{"formula": "intermetallic La2IrGa2", "sg": "C2/m", "xc": "r²SCAN", "states at Fermi level with spin-orbit coupling [per eV per atom]": 0.79}
{"formula": "tin phosphide SnP2", "sg": "Pa-3", "xc": "r²SCAN", "elastic constant (C11) [GPa]": 121, "elastic constant (C12) [GPa]": 54.1, "elastic constant (C44) [GPa]": 48.6}